Computed values

[HSE06 on r²SCAN geometries] a-InGaZnO4 (low density, 5.24 g/cc), Ga atom (bonded to 4 O; 3.85 Å from the defect) at an O vacancy (charge +2; the missing O was bonded to 2 In and 2 Zn; nearest metals In at 2.0 Å, Zn at 2.2 Å, Zn at 2.3 Å, Ga at 3.4 Å and Ga at 3.8 Å) (remark: such values missed their lab check; a learned potential made the glass; includes a lasting rearrangement of the glass): ⁷¹Ga QCC (C_Q) = 23.3 MHz